Simulation summary

When Ti2MnPdSb2 in R3m is calculated with r2SCAN meta-GGA, the B0 is 100 GPa.
When tetragonal CaLa2Rh4Ge3(001) in P-4m2 is calculated with r2SCAN meta-GGA, the γ_surf is 0.8 J m-2.
We ran the study of doping limits (r2SCAN, against HSE06's band edges) on wurtz-stannite Ag2CdGeS4 and found that its E_CBM − E_pin for n-type doping is 0.36 eV and its p-type doping limit relative to the valence band maximum is 0.21 eV.
When corundum-type titanium sesquioxide(11-20) is calculated with r2SCAN meta-GGA, the γ_surf is 1.4 J m-2.
When hexagonal InGaTeSe in P-6m2 is calculated with r2SCAN meta-GGA, the optical dielectric constant calculated with r2SCAN is 8.08.
We ran r2SCAN+rVV10 on monoclinic Bi3InSn2Se8 in C2/m and found that its shear modulus G is 20 GPa and its elastic modulus (E) is 51 GPa.
We ran r2SCAN meta-GGA on RbAg3Al2 in Cmcm and found that its theoretical density is 5.57 g/cm^3, its decomposition energy (negative if stable) is -22 meV atom⁻¹, its cohesive energy per atom is 2.85 eV/atom and its electronic DOS g(EF) is 0.27 per eV per atom.
We ran r2SCAN meta-GGA on orthorhombic Mg4Hg3In in Pmmm and found that its total magnetic moment per atom is 0.0 Bohr magnetons per atom.